First-principles data

Q: What does B2GP-PLYP-D3(BJ)//ωB97X-D3(BJ) give for the dissociative attachment process e + MoClI → Cl + MoI⁻ in the gas phase (remark: not checked against measurements)?
A: The 0 K thermochemical limit for the reaction is 2.53 eV.

Task: estimate the B2GP-PLYP-D3(BJ)//ωB97X-D3(BJ) result for the gas-phase dissociative electron attachment e⁻ + SiMe2(NHtBu) → SiMe(NHtBu) + CH3⁻ (remark: not checked against measurements).
Answer: 0 K thermochemical limit for the reaction 2.04 eV

Q: What does PBE0-D3(BJ)//ωB97X-D3(BJ) give for the gas-phase dissociative ionization e⁻ + CH3C≡CH → CH3CC + H⁺ + 2 e⁻ (parent molecule: propyne)?
A: The 0 K thermochemical limit for the reaction is 19.27 eV.

Task: estimate the CCSD(T)//ωB97X-D3(BJ) result for the gas-phase dissociative ionization e⁻ + InH2(iPr) → InH(iPr) + H⁺ + 2 e⁻ (remark: not checked against measurements).
Answer: 0 K thermochemical limit for the reaction 16.58 eV

Q: What does B2GP-PLYP-D3(BJ)//ωB97X-D3(BJ) give for the gas-phase ion-pair formation e⁻ + NbCl5(PH3) → NbCl4(PH3)⁺ + Cl⁻ + e⁻ (remark: not checked against measurements)?
A: The 0 K thermochemical limit for the reaction is 6.81 eV.

Task: estimate the ωB97M-V//ωB97X-D3(BJ) result for the dissociative attachment process e + GeOCl2 → O⁻ + GeCl2 in the gas phase (remark: not checked against measurements; unsure, as CCSD(T) disagrees).
Answer: 0 K thermochemical limit for the reaction 1.68 eV

Task: estimate the r2SCAN-D4//ωB97X-D3(BJ) result for the dissociative attachment process e + BClI → Cl⁻ + BI in the gas phase (remark: not checked against measurements).
Answer: 0 K thermochemical limit for the reaction 0.53 eV

Q: What does r2SCAN-D4//ωB97X-D3(BJ) give for the gas-phase dissociative ionization e⁻ + BMe2(NHtBu) → BMe(NHtBu) + CH3⁺ + 2 e⁻ (remark: not checked against measurements)?
A: The 0 K thermochemical limit for the reaction is 14.07 eV.

Task: estimate the r2SCAN-D4//ωB97X-D3(BJ) result for the dissociative attachment process e + GaH3(PH3) → H + GaH2(PH3)⁻ in the gas phase (remark: not checked against measurements).
Answer: 0 K thermochemical limit for the reaction 2.34 eV

Task: estimate the B2GP-PLYP-D3(BJ)//ωB97X-D3(BJ) result for the gas-phase dissociative ionization e⁻ + WOCl4(PMe3) → WOCl3(PMe3) + Cl⁺ + 2 e⁻ (remark: not checked against measurements).
Answer: 0 K thermochemical limit for the reaction 15.28 eV

Q: What does ωB97M-V//ωB97X-D3(BJ) give for e + CHF2OCH3 → F + CH3OCHF+ + 2e (dissociative ionization, gas phase) (parent molecule: difluoromethyl methyl ether)?
A: The 0 K thermochemical limit for the reaction is 12.10 eV.

Task: estimate the CCSD(T)//ωB97X-D3(BJ) result for the gas-phase dissociative ionization e⁻ + In(NH2)2 → In(NH2) + NH2⁺ + 2 e⁻ (remark: not checked against measurements).
Answer: 0 K thermochemical limit for the reaction 12.29 eV